Simulation summary

compound  space group  method  result
Ca2BiO6As  Cmc21  perturbation theory (r2SCAN)  ε∞ used in AMSET 3.5
PdSnAs (palladium tin arsenide)  P21/c  r2SCAN+rVV10  computed energy gap 0.0 eV
AlZn2O2N  Cmc21  PBE0  Eg^PBE0 4.01 eV
Rb5AgI4  I4/mmm  AMSET (r2SCAN's bands fitted to HSE06's, with spin-orbit coupling)  hole mobility at p = 10¹⁹ cm⁻³ and 300 K (AMSET) 2 cm²/Vs